Computed values

1. reduced-density amorphous InGaZnO4 (ρ = 5.53 g cm⁻³), Zn atom (bonded to 5 O; to 4 O without the defect; 2.99 Å from the defect) at an O vacancy (charge +2; the missing O was bonded to 1 In, 1 Ga and 1 Zn; nearest metals Zn at 2.4 Å, In at 2.5 Å, Ga at 2.7 Å, Zn at 3.0 Å and In at 3.2 Å): LAK on r²SCAN geometries (remark: such values missed their lab check; a learned potential made the glass) quadrupole coupling C_Q of ⁶⁷Zn -21.2 MHz